Simulation summary

Within PET-OMAD-S (machine-learned potential), the Cd_Li defect in lithium copper phosphide (Li2CuP) in P63/mmc (1 of 16 replaced) is found to have a ΔE_sub of 1.56 eV. Within SevenNet-0 (machine-learned potential), Pb substituting for Y in LaYO3 in P3m1 (1 in 6) is found to have a ΔE_sub of 6.35 eV. The S_Se defect (next to 3 Sb) in a sheet of Bi2Sb4Se6Te3 (1 of 12 replaced) was studied in GGA-PBE, where its ΔE_sub equals 0.14 eV. The Si_As defect (site 1 of 3) in AlGa3As3Sb in Pmm2 (1 of 12 replaced) was studied in r²SCAN, where its ΔE_sub equals 1.66 eV. The Nb_Sn defect in perovskite SnBaO3 (1 of 8 replaced) was studied in PET-OMat-S (machine-learned potential), where its ΔE_sub equals -3.86 eV. The N_C defect in wurtzite SiC (+1.5% biaxial strain in the (0001) plane, 1/18 doping) was studied in GGA-PBE (remark: doubtful), where its ΔE_sub equals 0.64 eV. The Cr_W defect (next to 4 Mo and 4 W) in intermetallic W3Mo4 in R3m (1 of 12 replaced) was studied in GGA-PBE (remark: doubtful: it includes the strain energy of another functional's geometry), where its ΔE_sub equals 0.34 eV. The Se_Sb defect in Ca3NSb in Pm-3m (1 of 7 replaced) was studied in LDA (remark: doubtful: it includes the strain energy of another functional's geometry), where its ΔE_sub equals -0.15 eV. Within GGA-PBE, the Zn_Cu defect in intermetallic WTaCuAl5 in P4/mmm (1 of 4 replaced) is found to have a ΔE_sub of -0.54 eV. The B_Si defect in GeSi2C2Sn in Cm (1 of 10 replaced) was studied in MACE-MPA-0 (machine-learned potential), where its ΔE_sub equals 0.66 eV. The Si_Sb defect in paraelectric SbSI (1 of 8 replaced) was studied in SevenNet-l3i5+D3(BJ) (machine-learned potential), where its ΔE_sub equals 0.09 eV. Within MACE-MPA-0+D3(BJ) (machine-learned potential), the N_O defect (next to 2 Nb and 1 Ta) in tantalum niobium oxide (TaNbO5) in Pmn21 (1 of 20 replaced) is found to have a ΔE_sub of 4.13 eV. The S_N defect (site 1 of 8) in GeSi5N8 in Pm (1 of 24 replaced) was studied in LDA (remark: doubtful), where its ΔE_sub equals 5.54 eV. Within vdW-DF-C09, the Co_Ru defect in lanthanum ruthenium phosphide (LaRu4P12) in Im-3 (1 of 8 replaced) (remark: doubtful: it includes the strain energy of another functional's geometry) is found to have a ΔE_sub of -0.19 eV. The Na_Ca defect in cubic perovskite CaCsCl3 in Pm-3m (1 of 7 replaced) was studied in LDA, where its ΔE_sub equals 4.96 eV. Within BLYP, Bi substituting for Mg in MgAl2HfO6 in Imm2 (1 in 4) (remark: doubtful: it includes the strain energy of another functional's geometry) is found to have a ΔE_sub of 6.77 eV. The Ge_Si defect (site 2 of 2) in kyanite (Al2SiO5) (1 of 4 replaced) was studied in r²SCAN (remark: doubtful), where its ΔE_sub equals 3.69 eV. Within PBE+D3(BJ), the As_Se defect (site 3 of 3) in Ta2SSe3 in P3m1 (1 of 12 replaced) is found to have a ΔE_sub of 1.58 eV. Zn substituting for In in InBi in P4/nmm (1 in 16) was studied in SevenNet-l3i5 (machine-learned potential), where its ΔE_sub equals 0.33 eV. The Cd_Bi defect in demicheleite-(Br) (BiSBr) (1 of 8 replaced) was studied in PBE+D3(BJ), where its ΔE_sub equals 1.41 eV. The Mn_Co defect in intermetallic RhCo in Amm2 (-1.2% biaxial strain in the (10-10) plane, 1/16 doping) was studied in GGA-PBEsol, where its ΔE_sub equals -0.02 eV. Within r²SCAN, Pb substituting for Zr in HfZr2N3 in P-3m1 (1 in 8) is found to have a ΔE_sub of 6.86 eV. Within PW91, the Pb_Al defect in aluminum gallium oxide (AlGaO3) in P-1 (1 of 6 replaced) (remark: doubtful: it includes the strain energy of another functional's geometry) is found to have a ΔE_sub of 7.18 eV. Mo substituting for Nb (site 2 of 4) in Nb2AsP in P1 (1 in 12) was studied in AM05 (remark: doubtful: it includes the strain energy of another functional's geometry), where its ΔE_sub equals 0.85 eV.